Simulation summary

When full-Heusler LiRh2Si is calculated with PBEsol+DMFT, the calculated band gap is 0.00 eV.